At the r2SCAN meta-GGA level, He trapped at a vacancy of Al in CuAl2 intermetallic (space group I4/mcm, tetragonal) (He coordination: 9 Al + 4 Cu) (remark: not checked against measurements) shows an E_b of interstitial He to the vacancy (no ZPE, E_b > 0 for attraction) of 1.38 eV and an E_bind(He_i–vacancy) incl. ZPE (attraction positive) of 1.39 eV.
At the PBEsol on rescaled r²SCAN geometries level, He trapped at a vacancy of N in TaN (space group P-6m2) (He next to 2 N and 4 Ta) (remark: not checked against measurements) shows an E_b of interstitial He to the vacancy (no ZPE, E_b > 0 for attraction) of 1.56 eV and a zero-point-corrected vacancy binding energy E_bind of interstitial He (ZPE from r2SCAN, positive when binding is favorable) of 1.64 eV.
According to r2SCAN meta-GGA, He trapped at a vacancy of Al in RuAl intermetallic (space group Pm-3m, cubic) (He with 7 Al and 7 Ru neighbors, one Ru leaving its site to form the antisite Ru_Al) (remark: not checked against measurements; the lone vacancy reconstructs, with one Ru atom moved from its own site to a site of Al) has an E_b of interstitial He to the vacancy (no ZPE, E_b > 0 for attraction) of 2.99 eV and an E_bind(He_i–vacancy) incl. ZPE (attraction positive) of 3.00 eV.